Task: estimate the r²SCAN+rVV10 with HSE06 band edges result for Mg on In's site in chalcopyrite AgInSe2 [I-42d].
Answer: (-/0) CTL above the VBM 0.05 eV and (-/0) CTL below the CBM 0.88 eV

Q: What does r²SCAN with HSE06 band edges give for the B vacancy in Ba3Al(BO3)3 [R-3]?
A: The (+/2+) CTL above the VBM is 0.68 eV, the (+/2+) CTL below the CBM is 5.67 eV, the (0/+) CTL above the VBM is 1.77 eV, the (0/+) CTL below the CBM is 4.57 eV, the (-/0) CTL above the VBM is 1.86 eV and the (-/0) CTL below the CBM is 4.48 eV.

Q: What does r²SCAN with HSE06 band edges give for a Ge-on-Ca antisite defect in γ-dicalcium germanate (at (0, 0, 0), Wyckoff 4a) (remark: further charges may be stable)?
A: The (0/2+) CTL above the VBM is 3.16 eV and the (0/2+) CTL below the CBM is 2.30 eV.

Q: What does DD-RSH-CAM give for a F dopant on an O site in rock-salt strontium monoxide [Fm-3m]?
A: The (0/+) CTL above the VBM is 6.36 eV and the (0/+) CTL below the CBM is 0.02 eV.

Q: What does HSE06 give for an O dopant on a N site in Mg2GaSbN4 [Pmn21] (at (0, 0.34, 0.13), Wyckoff 2a) (remark: further charges may be stable)?
A: The (0/+) CTL above the VBM is 2.61 eV and the (0/+) CTL below the CBM is 0.03 eV.

Q: What does HSE06 give for an interstitial Li atom in bismuth(III) selenite [P21/c] (remark: further charges may be stable)?
A: The (0/+) CTL above the VBM is 3.76 eV and the (0/+) CTL below the CBM is 1.01 eV.

Task: estimate the r²SCAN with HSE06 band edges result for the Ca vacancy in cubic inverse perovskite Ca3GeO.
Answer: (-/0) CTL above the VBM 0.00 eV, (-/0) CTL below the CBM 0.48 eV, (2-/-) CTL above the VBM 0.01 eV and (2-/-) CTL below the CBM 0.47 eV

Task: estimate the HSE06 result for a native Br interstitial in LiCaYBr6 [P-31c] (remark: further charges may be stable).
Answer: (-/+) CTL above the VBM 1.60 eV and (-/+) CTL below the CBM 3.62 eV